Mg solute at the Σ7(21$\bar{3}$0)[0001] STGB in hcp Ru, one solute atom per 0.61 nm² by r²SCAN (remark: this method missed its lab check) -> impurity segregation energy from substitutional solution in bulk ruthenium, energetically most favourable site (negative if bound) -1.65 eV
W at the coincidence interface of Ru(0001) with Al-terminated α-Al2O3(0001), one solute atom per 0.76 nm², matched at 3:1 surface cells, rotated by 30°, Al2O3 strained by -1.6% and -1.6% by RPBE (remark: not checked against measurements; an idealized interface, with no sites tried inside the Al2O3; the cell's two interfaces act on each other across the thin layer) -> impurity segregation energy from substitutional solution in bulk ruthenium, energetically most favourable site (negative if bound) -0.36 eV
Mo at the Ru(0001)/Si-terminated 3C-SiC(111) coincidence interface, one solute atom per 0.76 nm², matched at 4:3 surface cells, rotated by 30°, SiC strained by 1.4% and 1.4% by RPBE (remark: not checked against measurements; an idealized interface, with no sites tried inside the SiC) -> impurity segregation energy from substitutional solution in bulk ruthenium, energetically most favourable site (negative if bound) -0.38 eV
interfacial Cu at coincident Ru(0001)/TiN(001), substituting on the most open Ru site, one solute atom per 1.01 nm², matched at 16:11 surface cells, rotated by 4.3°, TiN strained by 3.1% and -0.2% by r²SCAN (remark: not checked against measurements; an idealized interface, with no sites tried inside the TiN) -> segregation energy relative to a substitutional site in bulk Ru (negative = favorable segregation) -0.24 eV